* Al2Sc [No. 227], C interstitial defect: RPBE + defect scattering theory (remark: not checked against measurements) specific residual resistivity (dilute limit) 21.8 μΩ cm per at.%
* amorphous In-Ga-Zn oxide (In:Ga:Zn = 1:4:1), In atom (neighbours O at 2.04, 2.08, 2.15, 2.19 and 2.38 Å; nearest metal Ga at 3.11 Å; 4.35 Å from the defect) at an O vacancy (charge +1; the missing O was bonded to 1 In and 2 Ga; nearest metals Ga at 1.8 Å, Ga at 1.9 Å, In at 2.2 Å, Ga at 3.0 Å and Ga at 3.2 Å): HSE06 on r²SCAN geometries (remark: not checked against measurements; a learned potential made the glass; this method's Ga and In couplings were 30 to 70% too small in two measured radicals; the isotropic part lacks core polarization; this form is never the stable one in HSE06) ¹¹⁵In isotropic hyperfine coupling constant 63.4 MHz, ¹¹⁵In hyperfine coupling tensor principal component (smallest in magnitude) 62.3 MHz, A_mid(¹¹⁵In) (hyperfine principal value of intermediate magnitude) 62.9 MHz, principal ¹¹⁵In hyperfine coupling constant of greatest magnitude 65.0 MHz
* an isolated pair of neutral H and Au atoms, lowest electronic state found, head-on collision, by centre-of-mass energy: scalar-relativistic CCSD(T) (remark: not checked against measurements) internuclear separation at closest approach for E = 1 eV 1.086 Å, internuclear separation at closest approach for E = 3 eV 1.028 Å, internuclear separation at closest approach for E = 10 eV 0.904 Å, internuclear separation at closest approach for E = 30 eV 0.741 Å, internuclear separation at closest approach for E = 100 eV 0.544 Å, internuclear separation at closest approach for E = 300 eV 0.376 Å
* cyclo-CH2CH2CH2CH2CH2CH/TiN(100) (N/Ti termination): rev-vdW-DF2 minimum adsorbate–surface C–Ti distance 2.23 Å, largest C-C bond length inside the adsorbate 1.54 Å